Simulation summary

* aminated m-HfO₂(001) (3.8 μ-NH₂ and 3.8 μ-OH per nm²), MoO2Cl2 adsorbed on a full inhibitor layer of aniline (bound by aniline + NH2* → C6H6N* + NH3; 3.8 per nm²), 1.06 nm² cell, gas at 10 Pa: transition-state theory on rev-vdW-DF2//r²SCAN+rVV10 (remark: not checked against measurements; the slab has a lower form; with estimated vibrations) log10 of the equilibrium fractional coverage by the intact molecule, ignoring reactions (400 °C) -10.3
* clean (100)-oriented TiN surface, reaction [C4H10O3P]* + Mo(CO)6 → [C4H10O3P]Mo(CO)5* + CO at a full inhibitor layer of butylphosphonic acid (bound by BuPO3H2 → PC4H10O3* + ½ H2; 5.6 per nm²), less one molecule per cell,, 1.78 nm² cell: rev-vdW-DF2//r²SCAN+rVV10 (remark: not checked against measurements; from a constrained structure, not a true saddle) transition-state energy (relative to the separated reactants) 3.67 eV
* bare Ru(0001), reaction [C2H5S]* + Ru(tmm)(CO)3 → [C2H5S]Ru(tmm)(CO)2* + CO (Ru(tmm)(CO)3 = tricarbonyl(trimethylenemethane)ruthenium) at a full inhibitor layer of diethyl sulfide (bound by Et2S → C2H5S* + C2H5*; 2.5 per nm²), 1.57 nm² cell, gas at 10 Pa: transition-state theory on r²SCAN+rVV10 (remark: not checked against measurements; an unconfirmed saddle; the product can fall back, so it assumes a further step that takes 1 s; the separated products may be too high; with estimated vibrations) log10 of the net rate per site in s⁻¹, ignoring competing reactions (150 °C) -7.9, log10 of the net rate per site in s⁻¹, ignoring competing reactions (250 °C) -9.1, log10 of the net rate per site in s⁻¹, ignoring competing reactions (350 °C) -8.9
* bare W(110), tricarbonyl(cycloheptatriene)molybdenum adsorbed on a full inhibitor layer of pyridine (bound by pyridine → C5H4N* + ½ H2; 4.7 per nm²), 1.48 nm² cell: transition-state theory on optB88-vdW//r²SCAN+rVV10 (remark: not checked against measurements; with estimated vibrations) Arrhenius activation energy of molecular desorption (250 °C) 0.64 eV, log10 of the rate constant of molecular desorption in s⁻¹ (150 °C) 10.3, log10 of the rate constant of molecular desorption in s⁻¹ (250 °C) 11.7, log10 of the rate constant of molecular desorption in s⁻¹ (350 °C) 12.7